When a neutral Y interstitial in Y2RuPt3Ga4 (P-4m2) (30-atom cell, from the pure elements) is calculated with BEEF-vdW (remark: doubtful: it includes the strain energy of another functional's geometry), the energy of formation is 3.23 eV.
We ran r²SCAN+rVV10 on Co3 Sc2 Zr1 (P4/mmm) and found that its total magnetic moment per atom is 0.23 μB per atom.
We ran PBEsol on the (010) face of Cu1 V5 (Cmmm) (12.0 Å slab) and found that its γ_surf is 3.14 J/m^2.
When a neutral silicon vacancy in C2 Hf4 Si1 (P2₁/m) (28-atom supercell) is calculated with HISS, the electronic density of states near the Fermi level (within about 0.4 eV) is 0.329 states/eV per atom.
We ran PBEsol on neutral boron in an interstitial position in Co1 Ga5 (I4/mcm) (Co-rich limit, 24-atom supercell) and found that its energy of formation is 1.36 eV.
When the (110) face of Cr1 Mo8 (I4/mmm) (13.1 Å slab) is calculated with HSEsol, the electronic density of states near the Fermi level (within about 0.2 eV) is 0.541 states/eV per atom.
When ZrAl8B18 (C2/m) (close pair) is calculated with r2SCAN, the shortest Zr–Zr distance is 3.003 Å.
When a neutral scandium vacancy in C15 ScCo₂ (24-atom supercell) is calculated with PBEsol, the electronic density of states near the Fermi level (within about 0.4 eV) is 1.283 states/eV per atom, the spin polarisation in the vicinity of the Fermi level is -38.02 %, the total magnetization of the cell is 11.75 Bohr magnetons and the maximum atom-resolved spin moment is 1.033 Bohr magnetons.